r2SCAN+rVV10 run on ZnLaSbO(101) surface (P4/nmm, no. 129) finished: surface energy γ = 0.9 J/m2
r2SCAN+rVV10 run on TeSe3O (P1), (1-11) surface finished: surface energy γ = 0.3 J/m2
r²SCAN run on ZnTbCsSe3(010) surface (Cmcm, no. 63) finished: surface energy γ = 0.2 J/m2
r²SCAN run on Zn15Au2Tb2(01-15) surface (R-3m, no. 166) finished: surface energy γ = 1.2 J/m2
r²SCAN run on Zr3SbN (Cmcm), (150) surface finished: surface energy γ = 1.4 J/m2
r²SCAN run on Mg16Sn8Ge8BiP31(001) surface (P1, no. 1) (remark: may be polar) finished: surface energy γ = 0.9 J/m2
r2SCAN+rVV10 run on KCuIn2Se4 (Cmcm), (011) surface (remark: perhaps lowered by a distortion) finished: surface energy γ = 0.4 J/m2
r2SCAN+rVV10 run on MgHg4S5 (I-4m2), (001) surface (remark: may be polar) finished: surface energy γ = 1.5 J/m2
r²SCAN run on AuPd6Fe(111) surface (Fm-3m, no. 225) finished: surface energy γ = 1.4 J/m2
r²SCAN run on ordered HgSe0.25S0.75(110) surface (Pmn21, no. 31) finished: surface energy γ = 0.1 J/m2
r2SCAN+rVV10 run on Ho2CaTe2Se2(111) surface (P2/m, no. 10) finished: surface energy γ = 0.5 J/m2
r²SCAN run on Cd2Ta2O7 (C2/m), (021) surface finished: surface energy γ = 0.8 J/m2
r²SCAN run on BiLu12Sb3O28(201) surface (C2/m, no. 12) finished: surface energy γ = 1.2 J/m2
r²SCAN run on Ni15VGe4(111) surface (P4/mmm, no. 123), non-spin-polarized finished: surface energy γ = 2.3 J/m2
r²SCAN run on La2ZnTiO6 (P21/c), (10-1) surface finished: surface energy γ = 1.2 J/m2
r²SCAN run on orthorhombic CoP(101) surface finished: surface energy γ = 1.4 J/m2
r²SCAN run on Mo2Ni3Si (P63/mmc), (21-30) surface finished: surface energy γ = 2.9 J/m2
r²SCAN run on KZn4Sb3O12 (R3), (3-1-21) surface finished: surface energy γ = 1.2 J/m2
r²SCAN run on orthorhombic Mo2C(121) surface finished: surface energy γ = 2.8 J/m2
r2SCAN+rVV10 run on orthorhombic Sr2Si (Pnma), (001) surface finished: surface energy γ = 0.7 J/m2
r2SCAN+rVV10 run on RhTaSi(112) surface (Pnma, no. 62) finished: surface energy γ = 2.8 J/m2
r²SCAN run on SnZn12Mg3Te16(116) surface (I-4m2, no. 119) finished: surface energy γ = 0.4 J/m2
r²SCAN run on AgGdGe(10-10) surface (P-62m, no. 189) finished: surface energy γ = 1.4 J/m2
r²SCAN run on VCa16Si7O32(010) surface (P1, no. 1) finished: surface energy γ = 1.0 J/m2